1. NiRe on amorphous Al2O3: r²SCAN with HSE06 band edges (remark: a learned potential made the glass; doubtful) p-type Schottky barrier 4.06 eV
2. a-Hf₀.₈Ba₀.₂O₁.₁N₀.₄₇/GaN gate stack: r²SCAN with hybrid band edges (remark: a learned potential made the glass) VBO (semiconductor relative to the insulator) -0.259 eV
3. amorphous AlLuO3 on GaN: r²SCAN with hybrid band edges (remark: a learned potential made the glass) VBO (semiconductor relative to the insulator) 1.33 eV
4. V₃Os deposited on a-Al₂O₃: r²SCAN with HSE06 band edges (remark: a learned potential made the glass; doubtful) p-type Schottky barrier 4.30 eV
5. ScV on amorphous Al2O3: r²SCAN with HSE06 band edges (remark: a learned potential made the glass; doubtful) p-type Schottky barrier 4.99 eV
6. amorphous GaYO3 on 4H-SiC: r²SCAN with hybrid band edges (remark: a learned potential made the glass) VBO (semiconductor relative to the insulator) 2.52 eV
7. W₃Hf deposited on a-ZrO₂: r²SCAN with HSE06 band edges (remark: a learned potential made the glass; doubtful) p-type Schottky barrier 3.96 eV
8. Pt₃Al deposited on a-HfO₂: r²SCAN with HSE06 band edges (remark: a learned potential made the glass; doubtful) p-type Schottky barrier 3.11 eV
9. CdCo deposited on a-ZrO₂: r²SCAN with HSE06 band edges (remark: a learned potential made the glass; doubtful) p-type Schottky barrier 4.03 eV
10. Mo deposited on a-Al₂O₃: r²SCAN with HSE06 band edges (remark: a learned potential made the glass; doubtful) p-type Schottky barrier 4.40 eV
11. Hf₃Mg deposited on a-HfO₂: r²SCAN with HSE06 band edges (remark: a learned potential made the glass; doubtful) p-type Schottky barrier 4.48 eV
12. Os₃Sr deposited on a-HfO₂: r²SCAN with HSE06 band edges (remark: a learned potential made the glass; doubtful) p-type Schottky barrier 4.43 eV
13. Sb₃Ti deposited on a-Al₂O₃: r²SCAN with HSE06 band edges (remark: a learned potential made the glass; doubtful) p-type Schottky barrier 3.81 eV
14. Ru3La on amorphous HfO2: r²SCAN with HSE06 band edges (remark: a learned potential made the glass; doubtful) p-type Schottky barrier 4.37 eV
15. cubic PbTe(100) with an A15 Nb₃Au(100) overlayer: r²SCAN+rVV10 with HSE06 band edges (remark: this method failed a lab check: a barrier's change between two metals on one substrate) p-type Schottky barrier 0.585 eV
16. a-Al₀.₉Tm₀.₁O₁.₅/GaN gate stack: r²SCAN with hybrid band edges (remark: a learned potential made the glass; 4f levels left out) VBO (semiconductor relative to the insulator) 1.32 eV